compound; symmetry; case; functional; remark; result
B2 AlRu; Pm-3m; (1 1 0)-oriented surface, 6.3 Å thick layer; PBEsol; -; "mean distance to the closest neighbouring atom 2.561 Å; z_max − z_min of the slab's atomic positions 4.189 Å; minimum interatomic distance 2.552 Å"
Si2CGe; P3m1; (11-20) surface, 3.5 Å film; PBE; -; "mean distance to the closest neighbouring atom 1.938 Å; z_max − z_min of the slab's atomic positions 2.891 Å; minimum interatomic distance 1.782 Å"
hcp Zn; P63/mmc; (10-10) surface, 9.0 Å film; PBEsol; -; "mean distance to the closest neighbouring atom 2.586 Å; z_max − z_min of the slab's atomic positions 6.993 Å; minimum interatomic distance 2.586 Å"
GaCaN; P4/nmm; (1 0 0)-oriented surface, 8.8 Å thick layer; PBEsol; -; "mean distance to the closest neighbouring atom 2.004 Å; z_max − z_min of the slab's atomic positions 7.019 Å; minimum interatomic distance 1.789 Å"
α-Ta2C; P-3m1; (10-10) surface, 5.4 Å film; PBEsol; -; "mean distance to the closest neighbouring atom 2.112 Å; z_max − z_min of the slab's atomic positions 3.960 Å; minimum interatomic distance 2.083 Å"
β-GaS; P63/mmc; nanosheet, 3-layer stack; PBE+D3(BJ); -; "mean distance to the closest neighbouring atom 2.356 Å; thickness t measured between outermost atomic centres 20.19 Å; average spacing between adjacent layers 7.761 Å"
Pd; -; (0 0 1)-oriented surface, 5.9 Å thick layer; r2SCAN; -; "mean distance to the closest neighbouring atom 2.742 Å; z_max − z_min of the slab's atomic positions 3.846 Å; minimum interatomic distance 2.742 Å"
VLi2O3; Cc; (0 1 0)-oriented surface, 12.7 Å thick layer; PBE; -; "mean distance to the closest neighbouring atom 1.865 Å; z_max − z_min of the slab's atomic positions 13.55 Å; minimum interatomic distance 1.629 Å"
NiFe3; Cmmm; (0 1 0)-oriented surface, 5.8 Å thick layer; PBEsol; -; "mean distance to the closest neighbouring atom 2.406 Å; z_max − z_min of the slab's atomic positions 3.943 Å; minimum interatomic distance 2.359 Å"
ordered HgS0.5Se0.5; Cm; (0 1 0)-oriented surface, 10.6 Å thick layer; PBEsol; -; "mean distance to the closest neighbouring atom 2.528 Å; z_max − z_min of the slab's atomic positions 8.957 Å; minimum interatomic distance 2.382 Å"
α-MoSi2; I4/mmm; (100) surface, 8.0 Å film; PBEsol; -; "mean distance to the closest neighbouring atom 2.545 Å; z_max − z_min of the slab's atomic positions 6.247 Å; minimum interatomic distance 2.513 Å"
orthorhombic CaCl2; Pnnm; (010) surface, 16.0 Å film; r2SCAN; -; "mean distance to the closest neighbouring atom 2.714 Å; z_max − z_min of the slab's atomic positions 15.51 Å; minimum interatomic distance 2.657 Å"
CdI2; R-3m; sheet, 3 layers; PBE+D3(BJ); -; "mean distance to the closest neighbouring atom 3.002 Å; thickness t measured between outermost atomic centres 17.21 Å; average spacing between adjacent layers 6.864 Å"
CdSiO3; C2/m; (1 0 0)-oriented surface, 6.7 Å thick layer; PBE; -; "mean distance to the closest neighbouring atom 1.767 Å; z_max − z_min of the slab's atomic positions 6.128 Å; minimum interatomic distance 1.630 Å"
OsMnVZr; F-43m; (1 1 0)-oriented surface, 4.4 Å thick layer; PBE; doubtful; "mean distance to the closest neighbouring atom 2.425 Å; z_max − z_min of the slab's atomic positions 2.749 Å; minimum interatomic distance 2.335 Å"
CdAgSb; F-43m; (1 1 0)-oriented surface, 9.3 Å thick layer; PBEsol; -; "mean distance to the closest neighbouring atom 2.802 Å; z_max − z_min of the slab's atomic positions 6.946 Å; minimum interatomic distance 2.744 Å"
FeNb4Se8; C2/m; nanosheet, 2-layer stack; PBE+D3(BJ); doubtful; "mean distance to the closest neighbouring atom 2.497 Å; thickness t measured between outermost atomic centres 21.53 Å; average spacing between adjacent layers 12.14 Å"
Sb6SSe4Te4; Cm; nanosheet, 2-layer stack; r²SCAN+D3(BJ); -; "mean distance to the closest neighbouring atom 2.877 Å; thickness t measured between outermost atomic centres 17.05 Å; average spacing between adjacent layers 9.976 Å"
MoZrN2; P-6m2; (11-20)-oriented surface, 4.5 Å thick layer; PBEsol; -; "mean distance to the closest neighbouring atom 2.039 Å; z_max − z_min of the slab's atomic positions 3.028 Å; minimum interatomic distance 2.009 Å"
ordered TiGa0.5Al0.5; Pmmm; (1 1 0)-oriented surface, 9.3 Å thick layer; PBE; -; "mean distance to the closest neighbouring atom 2.774 Å; z_max − z_min of the slab's atomic positions 7.142 Å; minimum interatomic distance 2.755 Å"
AlGa2AsSb2; P3m1; (11-20)-oriented surface, 6.5 Å thick layer; PBE; -; "mean distance to the closest neighbouring atom 2.581 Å; z_max − z_min of the slab's atomic positions 4.947 Å; minimum interatomic distance 2.453 Å"
IrAl; R-3m; (11-20)-oriented surface, 7.0 Å thick layer; LDA; -; "mean distance to the closest neighbouring atom 2.544 Å; z_max − z_min of the slab's atomic positions 5.686 Å; minimum interatomic distance 2.477 Å"
Ni2P; P-62m; (10-10)-oriented surface, 15.1 Å thick layer; PBEsol; -; "mean distance to the closest neighbouring atom 2.212 Å; z_max − z_min of the slab's atomic positions 13.61 Å; minimum interatomic distance 2.142 Å"
ordered InSe0.75S0.25; Cm; nanosheet, 2-layer stack; PBE+D3(BJ); -; "mean distance to the closest neighbouring atom 2.615 Å; thickness t measured between outermost atomic centres 13.70 Å; average spacing between adjacent layers 8.273 Å"